Task: estimate the PBEsol result for MgCdSnPbS₄ (I-4).
Answer: formation energy from the elements -0.57 eV per atom

Task: estimate the r²SCAN result for guanajuatite (Bi₂Se₃) (+1.5% strain applied along the [010] axis).
Answer: theoretical band gap 1.23 eV
When unstrained Bi2Se3 (tetradymite, R-3m) is measured, the band gap is 0.27 eV (298 K).

Task: estimate the MACE-MPA-0 (machine-learned potential) result for HfCrIr₆ (P4/mmm).
Answer: elastic stiffness constant C44 207.3 GPa, Poisson's ratio ν_H in the Hill approximation 0.256, polycrystalline longitudinal sound velocity 5.297 km/s, polycrystalline transverse sound velocity 3.032 km/s and θ_D from elastic constants 408.4 K

Task: estimate the r²SCAN result for Y6In2O (Fm-3m).
Answer: formation energy from the elements -1.02 eV per atom

Task: estimate the PET-OMat-S (machine-learned potential) result for Nb₂MoO₈ (Cmm2) (P = 5 GPa).
Answer: volume 14.1 Å³ per atom

Q: What does r²SCAN+SOC give for Pd₄Cd₃Al (I4/mmm)?
A: The formation energy from the elements is -0.54 eV per atom.

Q: What does r²SCAN give for Cu₂CdSnSTe₃ (Cm)?
A: The unit-cell edge length a is 8.594 angstrom, the length of lattice vector b is 8.618 angstrom, the c-axis lattice parameter is 7.340 angstrom, the mass density is 5.778 g/cm³, the mean nearest-neighbour distance is 2.471 angstrom and the lattice parameter β (conventional cell) is 125.2 degrees.

Q: What does HSE06+D3 give for OsO₄ (I-42m) (P = 2 GPa)?
A: The electron band mass is 1.68 m_e.

Q: What does rVV10 give for C₈H₇SbTe₂ (P2₁) ((001) in-plane biaxial strain of -1.5%)?
A: The theoretical lowest direct band-gap energy E_dir is 0.718 eV.

Q: What does PET-OMat-S (machine-learned potential) give for ScPt₅Sb (P4/mmm) (+1.2% strain applied along the [100] axis)?
A: The volume is 17.7 Å³ per atom.

Task: estimate the SevenNet-l3i5 (machine-learned potential) result for CaAgTe₂ (P4/mmm).
Answer: K_0 35 GPa

Task: estimate the PBEsol result for Ba₂Bi₂O₇ (C2/m) ((010) in-plane biaxial strain of -2.4%).
Answer: theoretical lowest direct band-gap energy E_dir 1.208 eV

Task: estimate the HSE06 result for Ba₃Nb₂O₈ (R-3m) (cell parameters taken from Sr₃Nb₂O₈).
Answer: theoretical band gap 6.33 eV

Q: What does PBEsol+DMFT give for BaIrRhO₆ (P312) (P = 4 GPa)?
A: The theoretical band gap is 0.00 eV.

Q: What does r²SCAN+rVV10 give for ZrSnSe4 (P2/m) (on the lattice of ZrTiSe4)?
A: The theoretical band gap is 0.00 eV.

Q: What does SevenNet-0 (machine-learned potential) give for ordered MnFe₂Si₀.₅Ge₀.₅ (P4/mmm)?
A: The volume is 11.3 Å³ per atom.

Task: estimate the PBEsol result for MoCu₃ (Fm-3m).
Answer: formation energy from the elements 0.34 eV per atom

Task: estimate the PET-OMat-S (machine-learned potential) result for MgHfBi (P4/nmm).
Answer: Hill shear modulus 22.90 GPa, isotropic Young's modulus in the Voigt–Reuss–Hill (VRH) scheme 60.99 GPa, elastic stiffness constant C11 94.45 GPa, elastic stiffness constant C12 66.88 GPa, elastic stiffness constant C13 25.53 GPa and elastic stiffness constant C33 119.6 GPa

Q: What does PBEsol give for V5MnSi2 (P-4m2) (-0.75% uniaxial strain along [001])?
A: The DOS within ~0.2 eV of E_F is 0.702 states/eV per atom, the strain-induced change in total energy is 0.923 meV atom⁻¹ and the σ (uniaxial, tension positive) is -3.152 GPa.

Q: What does PET-OMat-S (machine-learned potential) give for Ti₂PdNiSi₄ (Pm)?
A: The K_0 is 136 GPa.

Task: estimate the PBEsol result for SnGeSi4C4 (Cm) (-3.6% biaxial strain in the (010) plane, other dimensions held).
Answer: theoretical band gap 0.00 eV

Q: What does r²SCAN+rVV10 give for GeS₃ (P2₁/m)?
A: The average distance from the S site to the atoms in its nearest-neighbour shell is 2.348 angstrom.

Task: estimate the r²SCAN result for Zn₂Al (C2/c) (cell parameters taken from Ag₂Al).
Answer: DOS within ~0.2 eV of E_F 0.344 states/eV per atom

Task: estimate the PET-OMat-S (machine-learned potential) result for YMnRh₂ (P4/mmm).
Answer: Hill shear modulus 53.37 GPa, isotropic Young's modulus in the Voigt–Reuss–Hill (VRH) scheme 139.4 GPa, elastic stiffness constant C11 189.2 GPa, elastic stiffness constant C12 74.77 GPa, elastic stiffness constant C13 94.32 GPa and elastic stiffness constant C33 174.9 GPa

Task: estimate the MACE-MPA-0 (machine-learned potential) result for YbFCl (P4/nmm) (P = 6 GPa).
Answer: volume 15.2 Å³ per atom

Task: estimate the r²SCAN result for ordered Mg₀.₅Cd₀.₅Te (Amm2) (+2% strain applied along the [010] axis).
Answer: median optical transition energy E_med 5.062 eV, strain-induced change in total energy 0.914 meV atom⁻¹ and σ (uniaxial, tension positive) 0.460 GPa

Q: What does r²SCAN-L give for VSn₂TaTe₇Se (Pm) (P = 4 GPa)?
A: The spectral reflectance at 589 nm is 46.53 %, the n(589 nm) is 2.897, the k (589 nm) is 2.547, the n(193 nm) is 1.275 and the k (193 nm) is 2.182.

Task: estimate the r²SCAN result for CoRhPtNi (Pmmm).
Answer: volume 13.0 Å³ per atom

Task: estimate the r²SCAN+rVV10 result for Ti₂GaN (R-3m).
Answer: formation energy from the elements -1.33 eV per atom

Task: estimate the r²SCAN result for Mg₄Zr₄NiPd₇ (Cm).
Answer: DOS within ~0.4 eV of E_F 0.604 states/eV per atom

Task: estimate the SCAN result for ordered In₀.₅Al₀.₅P₀.₅As₀.₅ (Pmn2₁).
Answer: volume 24.0 Å³ per atom

Task: estimate the r²SCAN result for WMoRu₅Ag (Amm2) ((001) in-plane biaxial strain of +0.8%).
Answer: largest Ru–ligand distance in the first coordination shell 2.838 angstrom and out-of-plane strain ε_⊥ for the (001) orientation -0.655 %